Calculations on wurtzite-structure AlN containing 8.33 at.% magnesium and 8.33 at.% zirconium relative to total cations (zero external stress, single Al<sub>40</sub>Mg<sub>4</sub>Zr<sub>4</sub>N<sub>48</sub> SQS cell, lowest-lying free (unconstrained) switching path found, 48-f.u. cell) with HSE06 on r2SCAN+rVV10 geometries (remark: not checked against measurements) yield a ferroelectric switching barrier of 78.7 meV per formula unit.
Calculations on S on O's site in monoclinic HfO2 (space group P21/c) (charge +3, spin 1/2, on the O site with 3 Hf at a mean 2.08 Å, about C1 symmetry, nucleus: O with 3 Hf at 2.06 to 2.15 Å, 2.53 Å from the atom with the most spin) with r2SCAN on HSE06 geometries (remark: this charge is never the stable one) yield a ¹⁷O quadrupole coupling constant of 1.22 MHz and a local spin population from Voronoi analysis of 0.093 electrons.
With r2SCAN-D4//ωB97X-D3(BJ), we obtain for the gas-phase protolysis MoOCl4 + (CH3)3CNH2 → MoO((CH3)3CNH)Cl3 + HCl (remark: the same calculation in ωB97M-V missed its lab check on transition metals' reaction enthalpies) an enthalpy change from reactants to products at 298 K of -20.3 kJ/mol.
With r2SCAN+rVV10, we obtain for a surface Mo atom (bonded to 10 Mo, and to 2 F of the adsorbate; 0.1 Å above the adsorbate-free surface's top heavy atom) beside reacted ClF3 (split into Cl (on Mo) and 3 × F (on Mo)) on Mo(110) (clean surface) (θ = 0.89 nm⁻²) (remark: other products may be lower) a shortest Mo–Mo bond of 2.62 angstrom, a largest bonded Mo–Mo distance of 3.22 angstrom, a shortest Mo(surface)–F(adsorbate) bond length of 2.27 angstrom and a max. Mo-F bond length (substrate-adsorbate) of 2.28 angstrom.
With DFT-HSE06, we obtain for a Co<sub>C</sub> center in diamond (carbon) (lowest-energy structure taken separately for each charge) a lowest diagonal component of the elastic dipole tensor in its principal axes, for charge state -1 and a Fermi level at the valence band edge (positive if it swells the crystal) of 16.1 eV, a median eigenvalue of P<sub>ij</sub> for q = -1 and E<sub>F</sub> = E<sub>v</sub> (positive = lattice expansion) of 29.9 eV and a largest eigenvalue of the defect force-dipole tensor at charge -1, with the Fermi level at the valence band edge (positive when the defect expands the lattice) of 29.9 eV.
With r2SCAN+rVV10, we obtain for a C atom (bonded to 3 H and C; one of 2 alike) of intact adsorbed AlMe2(OiPr) on Ru(0001) surface with a 1/4 ML p(2×2) oxygen adlayer in hcp hollow sites (θ = 0.99 nm⁻²) a d(C–H) of 1.09 angstrom, a d(C–C) of 1.52 angstrom and a height relative to the topmost heavy atom of the surface before adsorption of 2.7 angstrom.
With DFT-r2SCAN, we obtain for a Cr<sub>Si</sub> center in 4H-silicon carbide (space group P6<sub>3</sub>mc) (lowest-energy structure taken separately for each charge) (remark: not checked against measurements) a lowest diagonal component of the elastic dipole tensor in its principal axes, for charge state +1 and a Fermi level at the valence band edge (positive if it swells the crystal) of -1.1 eV, a median eigenvalue of P<sub>ij</sub> for q = +1 and E<sub>F</sub> = E<sub>v</sub> (positive = lattice expansion) of 3.6 eV and a largest eigenvalue of the defect force-dipole tensor at charge +1, with the Fermi level at the valence band edge (positive when the defect expands the lattice) of 3.6 eV.
With r2SCAN+rVV10, we obtain for an Al atom (bonded to 2 C and Cl, and to N of the surface) of intact adsorbed AlMe2Cl on clean (0001) surface of β-Si<sub>3</sub>N<sub>4</sub> (θ = 0.67 nm⁻²) (remark: the surface is metastable, as it has a lower form; at best metastable, as a reacted form is lower) a smallest bonded Al–C distance of 1.92 angstrom, a length of the longest aluminum–carbon bond of 2.22 angstrom, a d(Al–Cl) of 2.40 angstrom, an Al(adsorbate)-N(surface) bond distance of 1.79 angstrom and a height relative to the topmost heavy atom of the surface before adsorption of 1.5 angstrom.
With DFT-r2SCAN, we obtain for an In atom (neighbours O at 2.07, 2.19, 2.19, 2.20 and 2.21 Å; nearest metal Zn at 3.06 Å; 2.4 Å from the defect) at an O vacancy holding one H (charge 0; as H on metal; the missing O was bonded to 2 In and 1 Ga; nearest metals Zn at 1.7 Å, Ga at 1.9 Å, In at 2.4 Å, In at 2.5 Å and In at 3.8 Å) in amorphous In-Ga-Zn-O (In:Ga:Zn = 1:2:1) (remark: not checked against measurements; a learned potential made the glass; it may ionize in a larger cell; this method's Ga and In couplings were 30 to 70% too small in two measured radicals; the isotropic part lacks core polarization; this form is never the stable one in HSE06) an isotropic hyperfine interaction with the indium-115 nucleus of 126 MHz, a smallest-magnitude principal value of the ¹¹⁵In hyperfine tensor of 123 MHz, a ¹¹⁵In A-tensor principal value (middle by absolute value) of 124 MHz and an A<sub>max</sub>(¹¹⁵In) (hyperfine principal value of largest magnitude) of 131 MHz.
With transition-state theory on RPBE//r2SCAN+rVV10, we obtain for the reaction O-InMe2* + H2O → O-InMe(OH)* + CH4 (co-reactant's ligand exchange; following O-H* + InMe3 → O-InMe2* + CH4; the grafted In is bonded to one O and one OH of the surface) on hydroxylated rutile SnO2(110), with 4.7 terminal OH and 4.7 bridging OH per nm² (1.29 nm² cell) (remark: r2SCAN+rVV10 missed its lab check on barriers; a lower path may exist; sensitive to the slab's thickness) a log10 of the rate constant in s⁻¹ from the adsorbed state at 300 °C of 3.6 and a log10 of the rate constant in s⁻¹ from the adsorbed state at 400 °C of 5.1.
Calculations on gaseous WH3 (name: tungsten trihydride) with B2GP-PLYP-D3(BJ)//ωB97X-D3(BJ) (remark: not checked against measurements) yield a VIE of 8.58 eV, a vertical EA of 0.40 eV, an adiabatic EA of 0.80 eV and an anion vertical detachment energy of 1.43 eV.
With DFT-r2SCAN, we obtain for ZrO<sub>2</sub> with the monoclinic P21/c structure, Co acceptors on 9.38% of the cation sublattice, O-site vacancies (4.69%) providing charge compensation (zero stress, one Zr<sub>29</sub>Co<sub>3</sub>O<sub>61</sub> special quasirandom structure (SQS)) (remark: not checked against measurements) a smallest pseudocubic lattice constant of 5.159 angstrom, a middle pseudocubic lattice parameter of 5.170 angstrom and a pseudocubic long-axis length of 5.323 angstrom.